First-principles data

r2SCAN meta-GGA predicts that lanthanum yttriate (LaYO3) [Ibca] has an ε_inf of 3.90, an ε_ionic of 12.2, a refractive index n of 1.97, a Δn of 0.011, a R (below Eg) of 0.107 and an electronic polarizability volume of 9.75 Å³ per formula unit.
r2SCAN meta-GGA predicts that Ge3O4 [Pbam] has an ε_inf of 5.03, an ε_ionic of 8.98, a refractive index n of 2.24, a Δn of 0.366, a R (below Eg) of 0.147 and an electronic polarizability volume of 12.4 Å³ per formula unit.
HSE06 hybrid DFT gives silicon dicarbodiimide (Si(CN2)2) [Pn-3m] an ε_inf of 2.43, a refractive index n of 1.56, a Δn of 0.000, a R (below Eg) of 0.048 and an electronic polarizability volume of 11.3 Å³ per formula unit.
HSE06 hybrid DFT gives Ba3Sc(CO3)F7 [Cmcm] an ε_inf of 2.43, a refractive index n of 1.56, a Δn of 0.075, a R (below Eg) of 0.048 and an electronic polarizability volume of 17.8 Å³ per formula unit.
r2SCAN+U and HSE06 predicts that calcium manganese diphosphate (CaMnP2O7) [P-1] has an ε_inf of 2.78, an ε_ionic of 5.77, a refractive index n of 1.67, a Δn of 0.015, a R (below Eg) of 0.063 and an electronic polarizability volume of 11.6 Å³ per formula unit.
PBEsol+U gives nickel(III) fluoride (NiF3) [R-3] an ε_inf of 4.71, an ε_ionic of 2.04, a refractive index n of 2.17, a Δn of 0.093, a R (below Eg) of 0.136 and an electronic polarizability volume of 5.75 Å³ per formula unit.
HSE06 hybrid DFT gives the silver niobium tungsten oxide AgNbWO6 [P-31c] an ε_inf of 5.00, a refractive index n of 2.24, a Δn of 0.367, a R (below Eg) of 0.146 and an electronic polarizability volume of 16.2 Å³ per formula unit.
r2SCAN meta-GGA predicts that the barium scandium oxide Ba2Sc2O5 [Ima2] has an ε_inf of 3.98, an ε_ionic of 14.3, a refractive index n of 1.99, a Δn of 0.014, a R (below Eg) of 0.110 and an electronic polarizability volume of 17.5 Å³ per formula unit.
HSE06 hybrid DFT predicts that magnesium dimolybdate (MgMo2O7) [P21/c] has an ε_inf of 2.90, a refractive index n of 1.70, a Δn of 0.094, a R (below Eg) of 0.068 and an electronic polarizability volume of 14.7 Å³ per formula unit.
r2SCAN and r2SCAN+rVV10 predicts that the barium strontium calcium selenide Ba2SrCaSe4 [P2/m] has an ε_inf of 4.92, an ε_ionic of 6.72, a refractive index n of 2.22, a Δn of 0.012, a R (below Eg) of 0.143 and an electronic polarizability volume of 34.6 Å³ per formula unit.
r2SCAN+U and HSE06 gives ZnFeO(PO4) [Cc] an ε_inf of 3.55, an ε_ionic of 12.5, a refractive index n of 1.89, a Δn of 0.241, a R (below Eg) of 0.094 and an electronic polarizability volume of 10.2 Å³ per formula unit.
r2SCAN and r2SCAN+rVV10 predicts that the magnesium mercury zinc selenide Mg2HgZn2Se5 [I-4m2] has an ε_inf of 6.04, an ε_ionic of 4.55, a refractive index n of 2.46, a Δn of 0.085, a R (below Eg) of 0.178 and an electronic polarizability volume of 37.5 Å³ per formula unit.
r2SCAN meta-GGA predicts that the calcium silver tantalum oxide Ca2Ag3TaO6 [C2/m] has an ε_inf of 4.89, an ε_ionic of 5.65, a refractive index n of 2.21, a Δn of 0.041, a R (below Eg) of 0.142 and an electronic polarizability volume of 24.7 Å³ per formula unit.
r2SCAN and r2SCAN+rVV10 predicts that Tl5Nb2S4Cl9 [Immm] (remark: has imaginary modes) has an ε_inf of 4.77, a refractive index n of 2.18, a Δn of 0.119, a R (below Eg) of 0.138, an electronic polarizability volume of 68.1 Å³ per formula unit and a highest polar LO phonon frequency of 585 cm^-1.
r2SCAN and r2SCAN+rVV10 gives the barium gold sulfide BaAu2S2 [I41/amd] an ε_inf of 5.95, an ε_ionic of 7.12, a refractive index n of 2.44, a Δn of 0.019, a R (below Eg) of 0.175 and an electronic polarizability volume of 19.6 Å³ per formula unit.
HSE06 hybrid DFT predicts that CuMoO3F2 [P21/m] has an ε_inf of 3.79, a refractive index n of 1.95, a Δn of 0.311, a R (below Eg) of 0.103 and an electronic polarizability volume of 10.2 Å³ per formula unit.
HSE06 hybrid DFT predicts that MoW3Se2S6 [P3m1] has an ε_inf of 10.9, a refractive index n of 3.30, a Δn of 1.342, a R (below Eg) of 0.286 and an electronic polarizability volume of 41.1 Å³ per formula unit.
HSE06 hybrid DFT gives 9R-barium manganese trioxide an ε_inf of 5.21, a refractive index n of 2.28, a Δn of 0.332, a R (below Eg) of 0.153 and an electronic polarizability volume of 9.05 Å³ per formula unit.
HSE06 hybrid DFT predicts that the barium chromium titanium oxide Ba2Cr2Ti4O13 [C2/m] has an ε_inf of 4.52, a refractive index n of 2.13, a Δn of 0.168, a R (below Eg) of 0.130 and an electronic polarizability volume of 34.1 Å³ per formula unit.
r2SCAN meta-GGA predicts that the thallium scandium molybdenum oxide TlScMo2O8 [P-3m1] has an ε_inf of 3.41, an ε_ionic of 8.03, a refractive index n of 1.85, a Δn of 0.085, a R (below Eg) of 0.088 and an electronic polarizability volume of 23.1 Å³ per formula unit.
HSE06 hybrid DFT gives Ti2Sn3O10 [Cmm2] an ε_inf of 4.63, a refractive index n of 2.15, a Δn of 0.150, a R (below Eg) of 0.133 and an electronic polarizability volume of 22.4 Å³ per formula unit.
HSE06 hybrid DFT predicts that the platinum gold fluoride PtAuF6 [P-1] has an ε_inf of 3.29, a refractive index n of 1.81, a Δn of 0.189, a R (below Eg) of 0.084 and an electronic polarizability volume of 11.6 Å³ per formula unit.
HSE06 hybrid DFT gives AuAg2PS4 [Fmm2] an ε_inf of 6.14, a refractive index n of 2.48, a Δn of 0.204, a R (below Eg) of 0.181 and an electronic polarizability volume of 26.9 Å³ per formula unit.
HSE06 hybrid DFT gives CsBrF [I4/mmm] an ε_inf of 2.73, a refractive index n of 1.65, a Δn of 0.368, a R (below Eg) of 0.061 and an electronic polarizability volume of 7.81 Å³ per formula unit.
r2SCAN meta-GGA predicts that rhodium(III) fluoride (RhF3) [R-3c] has an ε_inf of 5.42, an ε_ionic of 1.28, a refractive index n of 2.33, a Δn of 0.122, a R (below Eg) of 0.159 and an electronic polarizability volume of 6.66 Å³ per formula unit.
HSE06 hybrid DFT gives TaI2Cl2 [Immm] an ε_inf of 5.00, a refractive index n of 2.23, a Δn of 0.505, a R (below Eg) of 0.146 and an electronic polarizability volume of 20.5 Å³ per formula unit.
r2SCAN meta-GGA predicts that the barium neodymium palladium oxide BaNd2PdO5 [P4/mbm] has an ε_inf of 5.20, an ε_ionic of 18.5, a refractive index n of 2.28, a Δn of 0.104, a R (below Eg) of 0.152 and an electronic polarizability volume of 18.9 Å³ per formula unit.
HSE06 hybrid DFT gives the barium manganese oxide BaMn2O3 [Immm] an ε_inf of 4.27, a refractive index n of 2.07, a Δn of 0.017, a R (below Eg) of 0.121 and an electronic polarizability volume of 10.6 Å³ per formula unit.
HSE06 hybrid DFT gives LaFeIrO6 [P312] an ε_inf of 6.21, a refractive index n of 2.49, a Δn of 0.409, a R (below Eg) of 0.182 and an electronic polarizability volume of 18.2 Å³ per formula unit.
HSE06 hybrid DFT predicts that pyrite platinum dinitride has an ε_inf of 14.6, a refractive index n of 3.82, a Δn of 0.000, a R (below Eg) of 0.343 and an electronic polarizability volume of 5.48 Å³ per formula unit.
HSE06 hybrid DFT gives Ag2Cr2O7 [P-1] an ε_inf of 4.87, a refractive index n of 2.21, a Δn of 0.206, a R (below Eg) of 0.142 and an electronic polarizability volume of 19.6 Å³ per formula unit.
r2SCAN meta-GGA gives the calcium scandium rhodium oxide Ca3ScRhO6 [R-3c] an ε_inf of 4.60, an ε_ionic of 10.6, a refractive index n of 2.15, a Δn of 0.259, a R (below Eg) of 0.133 and an electronic polarizability volume of 17.3 Å³ per formula unit.